Compound & Case & Method & Remark & Transition level below conduction band (0/-2) [eV] & Transition level below conduction band (0/-1) [eV] & Transition level below conduction band (-1/-2) [eV] \\
\hline
molecular O$_{2}$ at an interstitial site in a-InGaZnO$_{4}$ generated with a cooling rate of 270 K/ps & at a void-edge site hosting molecular O$_{2}$ (S = 1) at q = 0, neither O coordinated to a metal & HISS & a learned potential made the glass; not checked against measurements, and a related check on crystals missed; one site in one model & 0.67 & 0.74 & 0.59 \\